We ran CCSD(T)//ωB97X-D3(BJ) on the gas-phase dissociative ionization e⁻ + n-C6H14 → CH3CH2CH2CH2CH2⁺ (rearranged) + CH3 + 2 e⁻ (parent molecule: hexane) and found that its thermochemical threshold energy at 0 K is 10.74 eV.

When the gas-phase dissociative ionization e⁻ + SiCl3(NHtBu) → SiCl2(NHtBu)⁺ + Cl + 2 e⁻ is calculated with ωB97M-V//ωB97X-D3(BJ) (remark: not checked against measurements), the thermochemical threshold energy at 0 K is 11.38 eV.

We ran ωB97M-V//ωB97X-D3(BJ) on the gas-phase ion-pair formation e⁻ + SiH2(NCMe) → SiH2⁻ + MeCN⁺ + e⁻ (NCMe: acetonitrile) (remark: not checked against measurements) and found that its thermochemical threshold energy at 0 K is 11.73 eV.

We ran B2GP-PLYP-D3(BJ)//ωB97X-D3(BJ) on the gas-phase ion-pair formation e⁻ + Al(MeCp)Me2 → Al(MeCp)Me⁺ + CH3⁻ + e⁻ (remark: not checked against measurements) and found that its thermochemical threshold energy at 0 K is 8.18 eV.

We ran PBE0-D3(BJ)//ωB97X-D3(BJ) on the gas-phase dissociative electron attachment e⁻ + Zr(NH2)3(NMe2) → Zr(NH2)3⁻ + NMe2 (remark: not checked against measurements) and found that its thermochemical threshold energy at 0 K is 3.55 eV.

We ran ωB97M-V//ωB97X-D3(BJ) on the gas-phase dissociative ionization e⁻ + AlCl2(dmae) → AlCl2 + dmae⁺ (rearranged) + 2 e⁻ (dmae: 2-dimethylaminoethoxo) (remark: not checked against measurements) and found that its thermochemical threshold energy at 0 K is 11.04 eV.

When the gas-phase dissociative ionization e⁻ + AlMe3(PH3) → AlMe3 + PH3⁺ + 2 e⁻ is calculated with B2GP-PLYP-D3(BJ)//ωB97X-D3(BJ) (remark: not checked against measurements), the thermochemical threshold energy at 0 K is 10.13 eV.

When the dipolar dissociation (DD) channel e⁻ + IrH(CO)₃ → H⁻ + [Ir(CO)₃]⁺ + e⁻ (gas phase) is calculated with ωB97M-V//ωB97X-D3(BJ) (remark: not checked against measurements), the thermochemical threshold energy at 0 K is 10.18 eV.

When the gas-phase dissociative electron attachment e⁻ + BCpCl2 → BCpCl⁻ + Cl is calculated with ωB97M-V//ωB97X-D3(BJ) (remark: not checked against measurements), the thermochemical threshold energy at 0 K is 3.33 eV.

When the SiO⁻ + Br dissociation channel of electron attachment to an isolated SiOBr molecule is calculated with B2GP-PLYP-D3(BJ)//ωB97X-D3(BJ) (remark: not checked against measurements), the thermochemical threshold energy at 0 K is 1.16 eV.

When the gas-phase dissociative ionization e⁻ + Ga(allyl)3 → Ga(allyl)2 + allyl⁺ + 2 e⁻ is calculated with B2GP-PLYP-D3(BJ)//ωB97X-D3(BJ) (remark: not checked against measurements), the thermochemical threshold energy at 0 K is 10.45 eV.

When the reaction InHBr(g) + e⁻ → InBr(g) + H⁻(g) is calculated with PBE0-D3(BJ)//ωB97X-D3(BJ) (remark: not checked against measurements), the thermochemical threshold energy at 0 K is 0.23 eV.

We ran ωB97M-V//ωB97X-D3(BJ) on the gas-phase dissociative ionization e⁻ + CH2tBu → tBu + CH2⁺ + 2 e⁻ (parent molecule: neopentyl radical) (remark: not checked against measurements) and found that its thermochemical threshold energy at 0 K is 14.30 eV.

We ran r2SCAN-D4//ωB97X-D3(BJ) on the gas-phase dissociative electron attachment e⁻ + GaEtCl → GaEt + Cl⁻ (remark: not checked against measurements) and found that its thermochemical threshold energy at 0 K is -0.29 eV.

When ion-pair dissociation of gaseous Ta(OH) into Ta⁺ and OH⁻ by electron impact is calculated with PBE0-D3(BJ)//ωB97X-D3(BJ) (remark: not checked against measurements; an atom's spin-orbit lowering may be too small), the thermochemical threshold energy at 0 K is 10.52 eV.

We ran ωB97M-V//ωB97X-D3(BJ) on the gas-phase dissociative electron attachment e⁻ + Ni(CO)3(NCMe) → Ni(CO)2(NCMe)⁻ + CO (NCMe: acetonitrile) (remark: not checked against measurements) and found that its thermochemical threshold energy at 0 K is 0.83 eV.

We ran ωB97M-V//ωB97X-D3(BJ) on the gas-phase dissociative electron attachment e⁻ + TaI2 → TaI + I⁻ (remark: not checked against measurements; a ground state's spin is unsure) and found that its thermochemical threshold energy at 0 K is 0.93 eV.

When the RhF₅⁻ + F dissociation channel of electron attachment to an isolated RhF₆ molecule is calculated with r2SCAN-D4//ωB97X-D3(BJ) (remark: not checked against measurements), the thermochemical threshold energy at 0 K is -2.43 eV.

When the gas-phase dissociative ionization e⁻ + Mg(NH2)(OiPr) → Mg(NH2)⁺ + OiPr + 2 e⁻ is calculated with r2SCAN-D4//ωB97X-D3(BJ) (remark: not checked against measurements), the thermochemical threshold energy at 0 K is 11.08 eV.

When the gas-phase dissociative ionization e⁻ + Sb(NMe2) → Sb + NMe2⁺ + 2 e⁻ is calculated with r2SCAN-D4//ωB97X-D3(BJ) (remark: not checked against measurements; a ground state's spin is unsure; the ion is taken intact, though it has a lower isomer), the thermochemical threshold energy at 0 K is 10.39 eV.

When the gas-phase dissociative ionization e⁻ + Se(vinyl)Cl → Se(vinyl) + Cl⁺ + 2 e⁻ is calculated with CCSD(T)//ωB97X-D3(BJ) (remark: not checked against measurements), the thermochemical threshold energy at 0 K is 15.41 eV.

When the gas-phase ion-pair formation e⁻ + Ga(OAc) → Ga⁺ + OAc⁻ + e⁻ is calculated with B2GP-PLYP-D3(BJ)//ωB97X-D3(BJ) (remark: not checked against measurements), the thermochemical threshold energy at 0 K is 7.50 eV.

We ran ωB97M-V//ωB97X-D3(BJ) on the ZrO⁻ + Cl dissociation channel of electron attachment to an isolated ZrOCl molecule (remark: not checked against measurements) and found that its thermochemical threshold energy at 0 K is 3.69 eV.

We ran B2GP-PLYP-D3(BJ)//ωB97X-D3(BJ) on the dipolar dissociation (DD) channel e⁻ + WH₂F₂ → H⁻ + [WHF₂]⁺ + e⁻ (gas phase) (remark: not checked against measurements; a ground state's spin is unsure) and found that its thermochemical threshold energy at 0 K is 10.56 eV.